Computed values

Compound, Case, Functional, Remark, Result
"Li and Si co-doped wurtzite AlN (4.17% and 8.33% of cation sites, respectively)", "no applied stress, one quasirandom Al42Si4Li2N48 supercell, single-domain homogeneous reversal by way of the h-BN-type structure", r2SCAN+rVV10, not checked against measurements, "transition-state energy for polarization switching, relative to the initial polar state 230.6 meV per formula unit; energy difference between the reversed and initial states at fixed dopant positions -3.2 meV per formula unit; half of the polarisation reversal 2P_s along the c-axis 135.9 μC cm⁻²"
"Zn and Hf co-doped wurtzite AlN (8.33% and 8.33% of cation sites, respectively)", "(0001) thin film, -1% epitaxial strain, one Al40Zn4Hf4N48 SQS supercell, lowest unconstrained path found for ferroelectric switching of 48 f.u.", DFT (r2SCAN), not checked against measurements, "transition-state energy for polarization switching, relative to the initial polar state 85.9 meV per formula unit"
Pca2₁ HfO2 with 3.12% Sc on cation sites and 1.56% H on anion sites, "σ = 0, one Hf31ScO63H SQS supercell, coherent polarization reversal with polar/spacer layer exchange", DFT (r2SCAN), not checked against measurements; another path to the same state is lower, "transition-state energy for polarization switching, relative to the initial polar state 70.1 meV per formula unit"
polar orthorhombic (Pca21) ZrO2 with La on 6.25% of the cation sites and Mo on 3.12% of the cation sites, "no applied stress, one quasirandom Zr29La2MoO64 supercell, single-domain homogeneous reversal by way of the T phase (P4_2/nmc)", DFT-LDA, not checked against measurements, "transition-state energy for polarization switching, relative to the initial polar state 28.8 meV per formula unit; energy difference between the reversed and initial states at fixed dopant positions -10.6 meV per formula unit; half of the polarisation reversal 2P_s along the c-axis 53.5 μC cm⁻²"
polar orthorhombic (Pca21) HfO2 with Al on 6.25% of the cation sites and Nb on 6.25% of the cation sites, "(001) film at 0% biaxial strain, one quasi-random Hf28Al2Nb2O64 cell, uniform polarization reversal with the polar and spacer layers swapping roles", r2SCAN+rVV10, not checked against measurements, "transition-state energy for polarization switching, relative to the initial polar state 49.0 meV per formula unit; energy difference between the reversed and initial states at fixed dopant positions 9.4 meV per formula unit; half of the polarisation reversal 2P_s along the c-axis 49.1 μC cm⁻²"
ZrO2 (Pca2₁), "coherent (nucleation-free) switching through Pbcm, oxygen shifting across the cation planes, (011) film, -2% biaxial strain", r2SCAN+rVV10, not checked against measurements, "transition-state energy for polarization switching, relative to the initial polar state 122.7 meV per formula unit; half of the polarisation reversal 2P_s along the c-axis 64.6 μC cm⁻²; out-of-plane component of the spontaneous polarization (Ps) 46.5 μC cm⁻²"
polar orthorhombic (Pca21) HfO2 with N on 3.12% of the anion sites and H on 3.12% of the anion sites, "stress-free, Hf32O60N2H2 cell, uniform polarization reversal through the tetragonal structure", DFT (PBEsol), not checked against measurements, "transition-state energy for polarization switching, relative to the initial polar state 73.8 meV per formula unit; energy difference between the reversed and initial states at fixed dopant positions 14.6 meV per formula unit; half of the polarisation reversal 2P_s along the c-axis 51.0 μC cm⁻²"
"Be and Si co-doped wurtzite GaN (25% and 25% of cation sites, respectively)", "no applied stress, one quasirandom Ga24Be12Si12N48 supercell, single-domain homogeneous reversal by way of the h-BN-type structure", DFT (PBEsol), not checked against measurements, "transition-state energy for polarization switching, relative to the initial polar state 456.9 meV per formula unit; energy difference between the reversed and initial states at fixed dopant positions 0.9 meV per formula unit; half of the polarisation reversal 2P_s along the c-axis 146.8 μC cm⁻²"
polar orthorhombic (Pca21) Hf0.5Zr0.5O2 with Ba on 6.25% of the cation sites and W on 6.25% of the cation sites, "cell relaxed to zero stress, single Hf14Zr14Ba2W2O64 SQS, lowest-energy polarization inversion path found with no imposed uniformity, 32 f.u.", HSE06 on r2SCAN+rVV10 geometries, not checked against measurements, "transition-state energy for polarization switching, relative to the initial polar state 1.0 meV per formula unit"
polar orthorhombic (Pca21) Hf0.5Zr0.5O2 with Ca on 3.12% of the cation sites and W on 3.12% of the cation sites, "σ = 0, one Hf15Zr15CaWO64 SQS supercell, coherent polarization reversal with polar/spacer layer exchange", r2SCAN+rVV10, not checked against measurements, "transition-state energy for polarization switching, relative to the initial polar state 50.9 meV per formula unit; energy difference between the reversed and initial states at fixed dopant positions 0.3 meV per formula unit; half of the polarisation reversal 2P_s along the c-axis 53.0 μC cm⁻²"
"vacancy-compensated Y-doped Pca2₁ HfO2, Y on 12.5% of cation sites and vacancies on 3.12% of O sites", "Hf28Y4O62 SQS (one configuration), (111) film strained biaxially by +2%, collective polarization reversal, o-t-o path", DFT (r2SCAN), not checked against measurements, "transition-state energy for polarization switching, relative to the initial polar state 33.5 meV per formula unit; energy difference between the reversed and initial states at fixed dopant positions 28.7 meV per formula unit; half of the polarisation reversal 2P_s along the c-axis 34.6 μC cm⁻²"
polar orthorhombic ZrO2 (No. 29) with 3.12% of the anions replaced by N and 1.56% of the O sites vacant to balance charge, "(111) film, -2% biaxial strain, Zr32O61N2 supercell, uniform switching with O crossing the cation planes via Pbcm", DFT-LDA, not checked against measurements, "transition-state energy for polarization switching, relative to the initial polar state 134.8 meV per formula unit; energy difference between the reversed and initial states at fixed dopant positions 16.7 meV per formula unit; half of the polarisation reversal 2P_s along the c-axis 67.9 μC cm⁻²"
Pca2₁ Hf0.5Zr0.5O2 with 3.12% Sc on cation sites and 1.56% H on anion sites, "σ = 0, one Zr16Hf15ScO63H SQS supercell, coherent polarization reversal with polar/spacer layer exchange", DFT (r2SCAN), not checked against measurements; another path to the same state is lower, "transition-state energy for polarization switching, relative to the initial polar state 74.7 meV per formula unit"
"Mg and W co-doped wurtzite GaN (12.5% and 4.17% of cation sites, respectively)", "cell relaxed to zero stress, single Ga40Mg6W2N48 SQS, lowest-energy polarization inversion path found with no imposed uniformity, 48 f.u.", r2SCAN+rVV10, not checked against measurements, "transition-state energy for polarization switching, relative to the initial polar state 101.2 meV per formula unit"
polar orthorhombic (Pca21) ZrO2 with Er on 6.25% of the cation sites and compensating vacancies on 1.56% of the O sites, "(111) film at +2% biaxial strain, one quasi-random Zr30Er2O63 cell, uniform polarization reversal with oxygen crossing the cation planes, through Pbcm", r2SCAN+rVV10, not checked against measurements, "transition-state energy for polarization switching, relative to the initial polar state 149.2 meV per formula unit; energy difference between the reversed and initial states at fixed dopant positions -2.6 meV per formula unit; half of the polarisation reversal 2P_s along the c-axis 70.5 μC cm⁻²; out-of-plane component of the spontaneous polarization (Ps) 40.0 μC cm⁻²"
polar orthorhombic Hf0.5Zr0.5O2 (space group 29) with a cation-site Sn fraction of 6.25%, "(111) film, -2% biaxial strain, Hf15Zr15Sn2O64 SQS cell, homogeneous polarization switching via Pbcm with O crossing the cation planes", HSE06 on r2SCAN+rVV10 geometries, not checked against measurements, "transition-state energy for polarization switching, relative to the initial polar state 159.6 meV per formula unit"
polar orthorhombic (Pca21) HfO2 with Al on 3.12% of the cation sites and P on 3.12% of the cation sites, "stress-free, one quasi-random Hf30AlPO64 cell, uniform polarization reversal through the tetragonal structure", HSE06 on r2SCAN+rVV10 geometries, not checked against measurements; a more distorted form of the stress-free polar phase is lower; the tetragonal structure is distorted, "transition-state energy for polarization switching, relative to the initial polar state 52.9 meV per formula unit"
"Na and In co-doped wurtzite ZnO (8.33% and 8.33% of cation sites, respectively)", "no applied stress, one quasirandom Zn40Na4In4O48 supercell, single-domain homogeneous reversal by way of the h-BN-type structure", DFT (PBEsol), not checked against measurements, "transition-state energy for polarization switching, relative to the initial polar state 76.4 meV per formula unit; energy difference between the reversed and initial states at fixed dopant positions 7.1 meV per formula unit; half of the polarisation reversal 2P_s along the c-axis 79.1 μC cm⁻²"
polar orthorhombic (Pca21) Hf0.5Zr0.5O2 with Al on 6.25% of the cation sites and Ta on 6.25% of the cation sites, "(001) thin film, 0% epitaxial strain, one Hf14Zr14Al2Ta2O64 SQS supercell, lowest unconstrained path found for ferroelectric switching of 32 f.u.", DFT (r2SCAN), not checked against measurements, "transition-state energy for polarization switching, relative to the initial polar state 25.7 meV per formula unit"
polar orthorhombic (Pca21) HfO2 with Mg on 6.25% of the cation sites and Nb on 12.5% of the cation sites, "stress-free, one quasi-random Hf26Nb4Mg2O64 cell, lowest unconstrained path found for polarization reversal in 32 formula units", DFT (PBEsol), not checked against measurements, "transition-state energy for polarization switching, relative to the initial polar state 53.3 meV per formula unit"
polar orthorhombic (Pca21) Hf0.5Zr0.5O2 with Ge on 3.12% of the cation sites and Ti on 3.12% of the cation sites, "σ = 0, one Hf15Zr15GeTiO64 SQS supercell, coherent polarization reversal with polar/spacer layer exchange", DFT-LDA, not checked against measurements; the band's highest image may be no saddle; another path to the same state is lower, "transition-state energy for polarization switching, relative to the initial polar state 107.9 meV per formula unit"
polar orthorhombic (Pca21) ZrO2 with Zn on 3.12% of the cation sites and compensating vacancies on 1.56% of the O sites, "(001) film at +2% biaxial strain, one quasi-random Zr31ZnO63 cell, uniform polarization reversal with the polar and spacer layers swapping roles", DFT-LDA, not checked against measurements, "transition-state energy for polarization switching, relative to the initial polar state 24.1 meV per formula unit; energy difference between the reversed and initial states at fixed dopant positions 13.8 meV per formula unit; half of the polarisation reversal 2P_s along the c-axis 45.7 μC cm⁻²"
w-ZnO:Co with Co at 16.7% of cation sites, "no applied stress, one quasirandom Zn40Co8O48 supercell, single-domain homogeneous reversal by way of the h-BN-type structure", r2SCAN+rVV10, "not checked against measurements; a structure has almost no gap, so the k-mesh may be too coarse; an electronic state is unsure", "transition-state energy for polarization switching, relative to the initial polar state 110.8 meV per formula unit; energy difference between the reversed and initial states at fixed dopant positions -0.2 meV per formula unit"
polar orthorhombic (Pca21) ZrO2 with Zn on 3.12% of the cation sites and W on 3.12% of the cation sites, "stress-free, one quasi-random Zr30ZnWO64 cell, uniform polarization reversal through the tetragonal structure", DFT-LDA, not checked against measurements, "transition-state energy for polarization switching, relative to the initial polar state 31.5 meV per formula unit; energy difference between the reversed and initial states at fixed dopant positions -0.5 meV per formula unit; half of the polarisation reversal 2P_s along the c-axis 55.8 μC cm⁻²"